DFT results

compound & symmetry & case & theory & result & expt. \\
\hline
rhombohedral francium yttrium selenide (FrYSe$_2$) & No. 166 & uniaxially strained by -0.8% along [11$\bar{2}$0] & r²SCAN & lowest optical-branch frequency at the BZ center (negative for an imaginary mode) 47.28 cm-1 & - \\
6H-SiC & No. 186 & (10$\bar{1}$0) biaxial strain, ε = +0.5% & GGA-PBEsol & lowest optical-branch frequency at the BZ center (negative for an imaginary mode) 138.8 cm-1; ⟨ε$_∞$⟩ 7.206; directionally averaged long-wavelength refractive index 2.684 & unstrained SiC (6H, P63mc): electronic permittivity 6.52, refractive index 2.8 (at 400 nm) \\